Calculated properties

Calculations on Hf2Se3Te (P3m1, trigonal) with MS2 yield a DOS within ~0.4 eV of EF of 0.163 states/eV per atom.

With LAK, we obtain for TaSn3Se8 (P2/m) a DOS within ~0.4 eV of EF of 0.180 states/eV per atom.

With r2SCAN meta-GGA, we obtain for Al-site In (InAl) (site 2 of 2) in SrCaAl4Si4 (P2/m, monoclinic) (with 25% indium) a DOS within ~0.4 eV of EF of 0.096 states/eV per atom.

Calculations on Ag3In (Fmmm, orthorhombic) with DFT-LDA yield a DOS within ~0.4 eV of EF of 0.285 states/eV per atom.

With r2SCAN meta-GGA, we obtain for TiVGe2Si2 (F222) a DOS within ~0.4 eV of EF of 0.354 states/eV per atom.

With DFT (PBE), we obtain for BaSrCuO3 (Pmmn, orthorhombic) a DOS within ~0.4 eV of EF of 0.129 states/eV per atom and a degree of spin polarisation around EF of 9.31 %.

With SCAN, we obtain for a neutral Pb antisite on the Pd site (PbPd) (5-fold site) in PbPd2As2 (P4/nmm, tetragonal) (calculated in a cell of 30 atoms) a DOS within ~0.4 eV of EF of 0.398 states/eV per atom.

With r2SCAN meta-GGA, we obtain for SnC2Si9 (Cm, monoclinic) a DOS within ~0.4 eV of EF of 0.235 states/eV per atom.